Calculated properties

crystal  space group  system  method  remark  result
palladium silicide (Pd₂Si)  P6̄2m  Ca impurity, element-rich limits at μi = μi(pure element) or where a vacancy formation energy reaches zero, other compounds neglected  RPBE on r²SCAN geometries  the same calculation in r2SCAN missed its lab check; this route is in doubt  activation energy for Pd-vacancy-mediated diffusion at equilibrium under Pd-rich conditions, referenced to the most stable site 3.39 eV; Si-rich equilibrium activation enthalpy of diffusion via V_Pd, with its most stable site as the zero of energy 1.16 eV
the reaction BH2N(C(CH3)(NCH3))(CH3)* → Me-amd* + BH2* on Ru(0001)  -  Me-amd: N,N'-dimethylacetamidinate  harmonic transition-state theory on rev-vdW-DF2  this method missed its lab check on barriers; a lower, chelated state may have been missed  log10 of the forward rate coefficient in s⁻¹ at 200 °C 4.2; log10 of the forward rate coefficient in s⁻¹ at 300 °C 6.0; log10 of the forward rate coefficient in s⁻¹ at 400 °C 7.2
amorphous oxide of In and Ga in the atomic ratio 1:1  -  In atom (bonded to 5 O at 2.09 to 2.16 Å), defect-free, melt-quenched sample 8  r2SCAN  such values missed their lab check, which had only other elements; a learned potential made the glass  C_Q(¹¹⁵In) 149 MHz; η (EFG) 0.39
WSi2  I4/mmm  0.2 at.% excess Si  RPBE + transition-state theory with r²SCAN vibrations  the same calculation in r2SCAN missed its lab check on diffusion in compounds; a lower path may exist; may not be converged with the cell's size  activation energy for net-transport (non-tracer) diffusion of W along the c axis at 300 °C 7.07 eV; lg D of W parallel to c at 100 °C, mass-transport diffusivity rather than tracer diffusivity, D in cm² s⁻¹ -95.2; lg D of W parallel to c at 300 °C, mass-transport diffusivity rather than tracer diffusivity, D in cm² s⁻¹ -61.9; lg D of W parallel to c at 400 °C, mass-transport diffusivity rather than tracer diffusivity, D in cm² s⁻¹ -52.7
gaseous Ru(HCOO)F4  -  -  ωB97M-V//ωB97X-D3(BJ)  -  multiplicity of the electronic ground state 4
reactant complex of the gas-phase abstraction Co(acac)2 + O → Co(CH3C(O)CHC(CH2)O)(acac) + OH  -  sextet; acac: acetylacetonate  r²SCAN-D4//ωB97X-D3(BJ)  not checked against measurements  relative enthalpy ΔH at 298 K (isolated reactants taken as zero) -204.4 kJ mol⁻¹
aqueous cleavage of the Si-C bond of SiF₃-CH₂NH₂ (a cluster model of a low-k film, as made or after a plasma) by water  -  model with 3 extra explicit waters, reacting associatively in pure water  DLPNO-CCSD(T)/CBS//B3LYP-D4 plus ωB97M-V/SMD solvation  this method missed its lab check  Δ‡G at 25 °C (greatest increase from the reactants or any preceding local minimum) 143.3 kJ mol⁻¹; log10 of the per-bond transition state theory rate in s⁻¹ at 25 °C in pure H2O -12.3
Re  P63/mmc  interstitial C, most stable site, C next to 6 Re, C taken from CH4 with release of H2  r²SCAN+rVV10 on rescaled r²SCAN geometries  the same calculation in r2SCAN missed its lab check on heats of solution  heat of solution without zero-point correction 1.37 eV; ZPE-corrected solution energy (ZPE from r2SCAN) 0.83 eV